Calculated properties

compound  system  functional  remark  result
the gas-phase dissociative electron attachment e⁻ + AuS → Au⁻ + S  -  ωB97M-V//ωB97X-D3(BJ)  not checked against measurements; unsure, as CCSD(T) disagrees; includes a large, rough spin-orbit shift  thermodynamic threshold (T = 0 K) 0.78 eV
gaseous W(CO)4(NCMe)  name: (acetonitrile)tetracarbonyltungsten  ωB97X-D3(BJ)  -  ZPE correction 2.196 eV
a-SiO2 (4.1 OH/nm²)  reaction [C5H13O2Si]* + Ru(chd)(CO)3 → [C5H13O2Si]Ru(chd)(CO)2* + CO (Ru(chd)(CO)3 = tricarbonyl(1,3-cyclohexadiene)ruthenium) at a full inhibitor layer of trimethoxy(propyl)silane (bound by Si(nPr)(OMe)3 + H* → SiC5H13O2* + CH4O; 2.8 per nm²), supercell area 1.45 nm², p_gas = 10 Pa  transition-state theory on optB88-vdW//r²SCAN+rVV10  not checked against measurements; an unconfirmed saddle; one patch of a glass that a learned potential made; the slab has a lower form; with estimated vibrations  activation energy of the reaction from the adsorbed state, from the local Arrhenius slope at 250 °C 1.92 eV; log10 of the first-order rate constant for reaction of the adsorbed species, in s⁻¹, at 250 °C -4.5; log10 of the backward rate constant (s⁻¹) at 250 °C 8.1; log10 γ (γ = reaction probability per collision) at 250 °C -16.2
amorphous In-Ga-Zn oxide (In:Ga:Zn = 2:2:1)  O atom (of a hydroxyl; neighbours Zn at 2.07 Å (which has 4 O), In at 2.22 Å (5 O), In at 2.32 Å (6 O); H at 0.969 Å; 0.97 Å from the defect) at interstitial H (charge -1; as a hydroxyl; nearest metals Zn at 2.4 Å, Zn at 2.5 Å, In at 2.8 Å, In at 2.9 Å and In at 2.9 Å)  r2SCAN  such values missed their lab check; a learned potential made the glass; metals trap two of the electrons, and in HSE06 such forms are almost never as stable as charge +1; includes a lasting rearrangement of the glass  ¹⁷O NMR quadrupolar coupling parameter C_Q -6.18 MHz; quadrupole asymmetry parameter η 0.12